Computed values

Compound & Symmetry & Case & Functional & Remark & Result \\
\hline
wurtzite gallium nitride & P6$_3$mc, No. 186 & Li substituting for Ga complexed with F at an interstitial site (Li$_\text{Ga}$–F$_\text{i}$), charge -2, spin 1/2, about Cs symmetry, nucleus: Ga with 4 N at 1.95 to 1.97 Å, 2.66 Å from the atom with the most spin & HSE06 & - & ⁶⁹Ga quadrupole coupling constant 6.73 MHz; η$_{EFG}$ 0.52; spin density integrated over the atom's Voronoi cell 0.000 electrons; s-orbital spin population in the atom's PAW sphere -0.002 electrons; net p-electron spin within the atom's projector augmented-wave sphere -0.004 electrons; d contribution to the site's PAW-sphere spin magnetisation 0.003 electrons \\
transfer of one hydrogen atom from H$_2$O* to the surface, leaving OH*, on Ir(111) initially covered with 1.9 Cp rings/nm² & - & in-plane cell area 1.61 nm² & optB88-vdW//rev-vdW-DF2 & the same calculation in rev-vdW-DF2 missed its lab check on clean surfaces' barriers; the layer has a lower arrangement that the search missed; counts from the reactant's rearranged layer; the top may be too high, as its layer is in a higher form than the reactant's & E$_a$,rev (from separately adsorbed products) 0.79 eV; apparent activation barrier, referenced to the gas-phase reactant 0.35 eV \\
dissociation of adsorbed CHCC into adsorbed CH and C2 on the Al-terminated (110) surface of D0₂₃ ZrAl$_3$ & - & - & rev-vdW-DF2 & this method missed its lab check & E$_a$ from the adsorbed reactant 1.51 eV \\
amorphous In-Ga-Zn oxide (In:Ga:Zn = 1:1:4) & - & Zn atom (bonded to 4 O; 3.67 Å from the defect) at interstitial H (charge -1; as H on metal; nearest metals Zn at 1.6 Å, Ga at 2.2 Å, Ga at 2.6 Å, Ga at 3.0 Å and Zn at 3.1 Å) & r2SCAN & not checked against measurements; a learned potential made the glass; usually not the lowest form at this charge; includes a lasting rearrangement of the glass; without the cell's charged background, about 0.2 eV higher per unit of positive charge; with the core hole its sign may differ & initial-state zinc 1s core-electron binding energy minus its mean value in the film without defects 0.35 eV; initial-state ΔBE(Zn 1s) vs. the same atom without the defect -0.04 eV \\
decomposition of surface-bound RuCl4 to surface-bound RuCl3 and Cl on Ru(0001) with 7.9 coadsorbed NH per nm² & - & 1.02 nm² cell & harmonic transition-state theory on optB88-vdW//rev-vdW-DF2 & the same calculation in rev-vdW-DF2 missed its lab check on clean surfaces' barriers; no saddle, and the path may rise further; may be too fast, as any rise to the separated fragments isn't counted & log10 of the forward rate coefficient in s⁻¹ at 200 °C 10.2; log10 of the forward rate coefficient in s⁻¹ at 300 °C 10.8; log10 of the forward rate coefficient in s⁻¹ at 400 °C 11.1; decadic logarithm of the reactive sticking coefficient at 300 °C in the absence of blocking by the layer 0.0 \\
hexagonal La2O3 & P-3m1 & Si on La's site, net spin 1 μB at charge 0 and 0 μB at charge -1, in a metastable form at charge -1 & r2SCAN & one charge is never the lowest (negative U); depends on the cell's size; such energies were too low in their lab check & vertical optical transition energy for electron ionization at q = -1 0.74 eV \\
zinc-blende GaP & F-43m & N on P's site next to a vacancy of Ga, charge -3, atom: N with 3 Ga at 1.91 Å, part of the defect & PBEsol ΔSCF on r2SCAN geometries & such values missed their lab check; one k-point can split like atoms by about 0.3 eV & N 1s binding energy minus that of nitrogen substituting for phosphorus in charge state 0 -2.01 eV \\
rutile TiO2 & P42/mnm & vacancy of O, charge 0, spin 1, about C1 symmetry, nucleus: Ti with 6 O at 1.98 to 2.05 Å, 7.52 Å from the atom with the most spin & HSE06 & not checked against measurements & nuclear quadrupole coupling constant C$_Q$ of ⁴⁷Ti 33.9 MHz; η$_{EFG}$ 0.16 \\
Os on 1L 1T-PtSe$_2$ (one adsorbed atom) & - & - & r2SCAN+rVV10 & this method missed its lab check on barriers; the adatom is metastable, as it's lower once it enters or rearranges the surface; it may sink or react before it hops; may depend on the cell and k-mesh; functionals disagree on its spin & minimum activation energy for surface diffusion by hopping 1.147 eV \\
Cl occupying the oxygen site in amorphous 5:1:6 In-Ga-Zn oxide & - & where the host O had one 1.82 Å bond to Ga and two bonds to In of 2.13 and 2.19 Å & HISS & a learned potential made the glass; not checked against measurements; one site in one model; the ion has left its site, so it's more like an interstitial near a neutral vacancy; includes a lasting rearrangement of the glass & (1+/1-) thermodynamic transition level below the conduction band edge -1.00 eV \\
F adsorbed on clean Nb(110), coverage 4.3 nm⁻² & - & surface area of 0.92 nm² per cell & rev-vdW-DF2//r2SCAN+rVV10 & r2SCAN+rVV10 missed its lab check on level shifts & work function Φ 4.60 eV; work function shift with respect to the unmodified surface -0.12 eV \\
ordered Ga$_{0.125}$Al$_{0.875}$N & Cm, No. 8 & Ce substituting for Al (Ce$_\text{Al}$), alloy with ordered site occupancy, 4b crystallographic site with 4 adjacent nitrogen atoms, 1.89 Å away on average & HSE06 & not checked against measurements & zero-phonon line (ZPL) for electron capture at q = +1 2.67 eV; reorganisation energy λ for electron capture by a centre of charge +1 0.72 eV; mean phonon energy ħω for electron capture at q = +1 90 meV; lower-bound Huang-Rhys factor for capture of an electron by the defect with charge +1 8.0; classical barrier for nonradiative electron capture in the +1 charge state 1.33 eV; vertical emission energy for radiative electron capture by the +1 state 1.95 eV \\